DFT results

A neutral In vacancy in BaIn$_{4}$Ga$_{3}$ (space group P4/mmm) (32-atom simulation cell) was studied in DFT (r2SCAN), where its mean outward shift of the defect site's first shell of neighbours equals -0.092 Å and its largest shift of a host atom equals 0.157 Å. A neutral Sc vacancy in Sr$_{2}$ScPt$_{4}$Zn$_{3}$ (space group P$\bar{4}$m2) (40-atom simulation cell) was studied in DFT (r2SCAN), where its mean outward shift of the defect site's first shell of neighbours equals -0.040 Å and its largest shift of a host atom equals 0.117 Å. Within DFT (r2SCAN), a neutral Se vacancy in CdZn2SeTe2 (space group C222) (24-atom cell) is found to have a mean outward shift of the defect site's first shell of neighbours of -0.035 Å and a largest shift of a host atom of 0.419 Å. A neutral Ni vacancy (site 3 of 3) in Fe$_{2}$Pt$_{3}$Ni$_{3}$ (space group Pmmm) (32-atom simulation cell) was studied in DFT (r2SCAN), where its mean outward shift of the defect site's first shell of neighbours equals -0.015 Å and its largest shift of a host atom equals 0.032 Å. A neutral Se vacancy (site 1 of 6) in Mg$_{3}$Cd$_{5}$Se$_{8}$ (space group Pm) (32-atom simulation cell) was studied in DFT (r2SCAN), where its mean outward shift of the defect site's first shell of neighbours equals -0.316 Å and its largest shift of a host atom equals 0.705 Å. Within DFT (r2SCAN), a neutral Sc vacancy (next to 4 In and 8 Sc) in Sc6ZnIn (space group P4/mmm) (32-atom cell) is found to have a mean outward shift of the defect site's first shell of neighbours of -0.051 Å and a largest shift of a host atom of 0.114 Å. Within DFT (r2SCAN), a neutral Si vacancy in CaYPd$_{5}$Si$_{2}$ (space group P4/mmm) (36-atom simulation cell) is found to have a mean outward shift of the defect site's first shell of neighbours of -0.069 Å and a largest shift of a host atom of 0.224 Å. A neutral Sn vacancy (next to 2 S and 4 Se) in HfSn$_{3}$S$_{6}$Se$_{2}$ (space group Pm) (24-atom simulation cell) was studied in r²SCAN+D3(BJ), where its mean outward shift of the defect site's first shell of neighbours equals -0.319 Å and its largest shift of a host atom equals 1.280 Å. Within DFT (r2SCAN), a neutral Li vacancy in LiPd$_{2}$ (space group Fd$\bar{3}$m) (24-atom simulation cell) is found to have a mean outward shift of the defect site's first shell of neighbours of -0.030 Å and a largest shift of a host atom of 0.143 Å. Within DFT (r2SCAN), a neutral Zn vacancy (8-fold site) in Mg5PtZn4 (space group P4/mmm) (40-atom cell) is found to have a mean outward shift of the defect site's first shell of neighbours of -0.082 Å and a largest shift of a host atom of 0.190 Å. Within DFT (r2SCAN), a neutral C vacancy (next to 3 Ta and 2 W) in Ta3W5C3N5 (space group Pm) (32-atom cell) is found to have a mean outward shift of the defect site's first shell of neighbours of -0.046 Å and a largest shift of a host atom of 0.348 Å. A neutral Bi vacancy (site 3 of 4) in CdGa$_{4}$Bi$_{4}$S (space group Cm) (30-atom simulation cell) was studied in DFT (PBEsol), where its mean outward shift of the defect site's first shell of neighbours equals -0.872 Å and its largest shift of a host atom equals 3.016 Å. Within DFT (r2SCAN), a neutral F vacancy (site 1 of 2) in Nb$_{2}$F$_{5}$ (space group Im$\bar{3}$m) (42-atom simulation cell) is found to have a mean outward shift of the defect site's first shell of neighbours of 0.075 Å and a largest shift of a host atom of 0.075 Å. Within DFT (r2SCAN), neutral antisite Pd on the Te sublattice (5-fold site) in LaPd$_{6}$Te$_{2}$ (space group Cm) (36-atom simulation cell) is found to have a mean outward shift of the defect site's first shell of neighbours of -0.001 Å and a largest shift of a host atom of 0.130 Å. A neutral Al vacancy (site 2 of 4) in Ga2Al2N3As (space group P1) (32-atom cell) was studied in DFT (r2SCAN), where its mean outward shift of the defect site's first shell of neighbours equals 0.304 Å and its largest shift of a host atom equals 0.869 Å. Within DFT (r2SCAN), neutral antisite Sn on the Si sublattice (3-fold site) in GeSi$_{2}$C$_{2}$Sn (space group P6$_{3}$mc) (36-atom simulation cell) is found to have a mean outward shift of the defect site's first shell of neighbours of 0.251 Å and a largest shift of a host atom of 0.251 Å. A neutral Cd vacancy (site 8 of 8) in Cd$_{8}$S$_{4}$SeTe$_{3}$ (space group P1) (32-atom simulation cell) was studied in DFT (r2SCAN), where its mean outward shift of the defect site's first shell of neighbours equals 0.026 Å and its largest shift of a host atom equals 0.195 Å. Within DFT (r2SCAN), a neutral Zr vacancy in Sc$_{3}$ZrO (space group Pm$\bar{3}$m) (40-atom simulation cell) is found to have a mean outward shift of the defect site's first shell of neighbours of 0.038 Å and a largest shift of a host atom of 0.099 Å. A neutral Ir vacancy in Ir$_{2}$PdZn$_{4}$ (space group I4/mmm) (28-atom simulation cell) was studied in DFT (r2SCAN), where its mean outward shift of the defect site's first shell of neighbours equals -0.036 Å and its largest shift of a host atom equals 0.070 Å. Within rVV10, a neutral Se vacancy (next to 2 Mo and 1 V) in WMo$_{2}$VSe$_{8}$ (space group Pmm2) (24-atom simulation cell) is found to have a mean outward shift of the defect site's first shell of neighbours of 0.023 Å and a largest shift of a host atom of 0.107 Å. A neutral N vacancy (site 3 of 7) in Sc$_{4}$GaAl$_{2}$N$_{7}$ (space group Cm) (28-atom simulation cell) was studied in DFT (r2SCAN), where its mean outward shift of the defect site's first shell of neighbours equals 0.082 Å and its largest shift of a host atom equals 0.243 Å. Within DFT (r2SCAN), a neutral Si vacancy (next to 1 Co, 3 Ni and 6 Si) in Ti2CoNi2Si10 (space group R-3m) (45-atom cell) is found to have a mean outward shift of the defect site's first shell of neighbours of -0.019 Å and a largest shift of a host atom of 0.045 Å. Within DFT (r2SCAN), a neutral Sc vacancy in Sc$_{2}$Rh$_{6}$B (space group Fm$\bar{3}$m) (36-atom simulation cell) is found to have a mean outward shift of the defect site's first shell of neighbours of -0.044 Å and a largest shift of a host atom of 0.048 Å. Within DFT (r2SCAN), neutral antisite S on the Sn sublattice in CaAg$_{2}$SnS$_{4}$ (space group I$\bar{4}$2m) (32-atom simulation cell) is found to have a mean outward shift of the defect site's first shell of neighbours of -0.082 Å and a largest shift of a host atom of 0.534 Å.